First-principles data

- clean Si(111)-2×2 with adatoms, band of the antisymmetric Ge-H stretch of GeH3 bonded to Si (2 modes per cell) at the reacting site after the step GeH4(g) → GeH3* + H* (at an adatom and the nearest rest atom (bare Si and bare Si)), 1.5 nm² cell: DFT-PBEsol (remark: the product may have lower forms) intensity-weighted mean harmonic frequency 2084 cm⁻¹
- W in place of one Co atom 1.9 Å below the Co/Si-terminated CoSi2(110) surface: RPBE on rescaled rev-vdW-DF2 geometries (remark: the same calculation in rev-vdW-DF2 missed its lab check on pure metals) energy to replace one cobalt atom with tungsten, using solid tungsten and ferromagnetic solid cobalt as reservoirs 2.46 eV
- model SiOCH: methylated a-SiO2, 2.8 Si-CH3 nm⁻², 1.4 OH nm⁻², reaction OH* + HexSH → C6H13S* + H2O (HexSH = hexanethiol), 1.45 nm² cell, gas at 10 Pa: transition-state theory on ωB97M-V//r2SCAN+rVV10 (remark: not checked against measurements; one patch of a glass that a learned potential made; the slab may have a lower form) Arrhenius activation energy of the gaseous product's desorption step, 250 °C 0.23 eV, base-10 logarithm of the product desorption rate constant in s⁻¹ at 250 °C 12.2
- aqueous cleavage of the Si-O bond of Si(CH3)2-O in the ring Si(CH3)2O(SiH2O)2 (a cluster model of a low-k organosilicate) by acid hydrolysis with H3O⁺, 3 further explicit waters, etchant at 1 mol/L, direct path with no adduct: r2SCAN-D4/SMD//B3LYP-D4 (remark: this method missed its lab check; the change with temperature is unreliable; probably too high, as the hydronium must stay beside the bond) log10 of the pseudo-first-order Eyring rate constant per bond in s⁻¹ at 80 °C and 1 mol/L etchant -3.4, log10 of the pseudo-first-order Eyring rate constant per bond in s⁻¹ at 160 °C and 1 mol/L etchant -2.2
- MgO, Ce incorporated on the Mg sublattice (CeMg): DD-RSH-CAM (remark: not checked against measurements) most positive stable charge state 2 e, q_min (lowest stable charge state) 0.00 e
- gas-phase protolysis MoO2Cl2 + (CH3)2NNH2 → MoO2(CH3N(CH3)NH)Cl + HCl: CCSD(T)//ωB97X-D3(BJ) (remark: the same calculation in ωB97M-V missed its lab check on transition metals' reaction enthalpies) enthalpy change of the reaction at 298 K -10.1 kJ/mol
- beta-Ga2O3, H–Hf complex (H_i–Hf_Ga), charge 0, at a 6-fold site of Ga, Cs symmetry, atom: the defect's H, with 2 Ga, 1 Hf and 4 O as neighbours: DFT-r2SCAN largest eigenvalue of the on-site force-constant matrix (all other atoms held fixed) 8.43 eV/Å², self-force constant along the middle principal axis with the rest of the lattice frozen 5.89 eV/Å², on-site force constant along the softest direction (all other atoms fixed) 4.68 eV/Å², harmonic ZPE(H) − ZPE(D) 70 meV
- wurtzite GaN with Mg on 16.7% of the cation sites and Ti on 16.7% of the cation sites, (0001) film at 0% biaxial strain, one quasi-random Ga32Mg8Ti8N48 cell, single domain: DFT (LDA) (remark: not checked against measurements) elastic stiffness C11 303 GPa, elastic stiffness C12 137 GPa, elastic stiffness C13 115 GPa, elastic stiffness C33 290 GPa, elastic stiffness C44 78 GPa
- a-Al2O3 (7.2 OH/nm²), reaction O-H* + SiHCl3 → O-SiHCl2* + HCl, 1.11 nm² cell, gas at 10 Pa: transition-state theory on r2SCAN+rVV10 (remark: this method missed its lab check on sticking probabilities; one patch of a glass that a learned potential made; other bonds change too; the slab has a lower form) log10 of the rate constant of the reverse reaction in s⁻¹ at 250 °C 5.7, log10 of the reaction probability per impingement at T = 250 °C 0.0
- F at an interstitial site in amorphous InGaZnO4 formed by cooling at 3 K/ps, at a site where it rests at charge -1 as a fluoride ion, with F bonded to Ga at 1.94 Å, In at 2.17 Å, Fermi level at the conduction band minimum, against ½F2: HSE06 (relaxed in HSE06) (remark: a learned potential made the glass; not checked against measurements; one site in one model; includes a lasting rearrangement of the glass) energy of formation for charge state -1 -3.10 eV
- bare W(110), reaction HfCl4 → HfCl3* + Cl* at a full inhibitor layer of hexafluoroacetylacetone (enol) (bound by Hhfac → C5HO2F6* + ½ H2; 2.0 per nm²), less one molecule per cell,, 1.48 nm² cell, gas at 10 Pa: transition-state theory on optB88-vdW//r2SCAN+rVV10 (remark: not checked against measurements; the product can fall back, so it assumes a further step that takes 1 s; with estimated vibrations) log10 of the net rate per site in s⁻¹ at 150 °C, ignoring competing reactions 2.6, log10 of the net rate per site in s⁻¹ at 250 °C, ignoring competing reactions 2.2, log10 of the net rate per site in s⁻¹ at 350 °C, ignoring competing reactions 2.0
- N2H4* → NH2NH* + H* on Mo(110) already carrying 7.1 × 10¹⁴ F adatoms/cm², 1.12 nm² cell: harmonic transition-state theory on RPBE//rev-vdW-DF2 (remark: the layer rearranges into a higher form than its reference, and a lower one may exist; any barrier to entering the layer is left out) decadic logarithm of the reactive sticking coefficient at 300 °C in the absence of blocking by the layer -5.5
- 3-atom Ir cluster on Ru(0001), with a full layer of H in fcc hollows, lowest form found, including any reaction with the surface: RPBE (remark: the same calculation in r2SCAN+rVV10 missed its lab check; it reacts with the surface, and a lower structure may well be missing) average adatom–adatom binding energy per atom of the cluster, isolated-adatom reference (positive = attractive) 0.60 eV, formation energy per atom with respect to bulk metal 0.93 eV, Eb/n relative to isolated gas-phase atoms (positive = bound) 5.59 eV
- interstitial C at the Σ5 (310)[001] symmetric tilt grain boundary in θ-CuAl2, one solute atom per 0.91 nm²: DFT-r2SCAN (remark: not checked against measurements) ΔW_sep per solute atom (Rice-Wang), as-cleaved solute site, negative for embrittlement -0.35 eV, ΔW_sep per unit area, no solute redistribution after cleavage -0.06 J m⁻², free-surface segregation energy of an interstitial solute in bulk CuAl2, solute at its post-cleavage position without relocation (negative if favourable) -0.64 eV
- amorphous In-Ga-Zn-O (In:Ga:Zn = 1:3:6), In atom (neighbours O at 2.09, 2.19, 2.21, 2.26, 2.32 and 2.34 Å; nearest metal Zn at 3.00 Å; 5.55 Å from the defect) at an O vacancy (charge +1; the missing O was bonded to 1 In, 1 Ga and 1 Zn; nearest metals In at 2.1 Å, Ga at 2.2 Å, Zn at 2.4 Å, Zn at 3.2 Å and Ga at 3.2 Å): HSE06 on r2SCAN geometries (remark: a learned potential made the glass; it may ionize in a larger cell; this form is never the stable one in HSE06) spin-up minus spin-down s-electron count in the atomic PAW sphere 0.007 electrons, p-orbital spin population in the atom's PAW sphere 0.004 electrons, atomic d spin population ρd within the PAW radius 0.001 electrons
- Si(001) 2×1 surface, H-terminated away from the reaction site, with one As atom in the nearest top-layer site of the same kind not bonded to the reaction site, reaction Si2H6(g) → SiH3* + SiH3* (dissociative adsorption) at the two atoms of one dimer (bare Si and bare Si), no H on As, 2.36 nm² cell: rev-vdW-DF2//r2SCAN+rVV10 (remark: r2SCAN+rVV10 missed its lab check on barriers) activation energy from the adsorbed state 0.53 eV, transition-state energy relative to the separated reactants 0.08 eV, backward reaction barrier 2.59 eV, overall barrier height, largest energy difference between any state and a later, higher one 0.53 eV